First-principles data

A (100) slab of Mg2LaSnGe (I4mm) (6.6-Å-thick slab) was studied in DFT-PBEsol, where its surface energy γ equals 1.10 J/m^2.
Within DFT-PBEsol, the (010) surface of KTlCdSnTe4 (I222) (8.4 Å film) is found to have a conduction band minimum below the vacuum level of 4.14 eV.
Within PBEsol+DMFT, a (100) slab of FeNi6 (I4/mmm) (3.7-Å-thick slab) is found to have a maximum PM-phase persistent d-shell moment of 2.675 Bohr magnetons and a max. d-shell μ_inst of 2.852 Bohr magnetons.
Sc substituting for Ba in Ruddlesden-Popper Ba2ZrO4 (I4/mmm) (1 in 10) was studied in DFT-PBEsol, where its calculated width of the largest electronic gap close to EF equals 3.163 eV and its calculated HOMO-LUMO gap equals 0.000 eV.
Ir_{Rh} (14-fold site) in Rh3NiAl4 (P4/mmm) (substitution level 1/12) was studied in rMS-RPBEl (remark: doubtful: it includes the strain energy of another functional's geometry), where its substitution energy equals 0.33 eV.
Within DFT (r2SCAN), Ru_{Ir} in Ba2IrGaN (P4/mmm) (substitution level 1/6) is found to have an a-axis length of 5.859 Å, a length of lattice vector c of 3.754 Å, an average distance from the impurity site to the 2 nearest atoms of 1.875 Å and a relative change in mean atomic volume of -0.188 %.
A neutral F vacancy (site 3 of 3) in Mg2AgF5 (Cmcm) (48-atom cell, from the pure elements) was studied in r2SCAN+D4 (remark: doubtful: it includes the strain energy of another functional's geometry), where its formation enthalpy equals 5.39 eV.
Within hybrid DFT (HSE06), a (11-20) slab of La2RhAs2 (P6_3/mmc) (4.2-Å-thick slab) is found to have a calculated bandgap of 0.00 eV.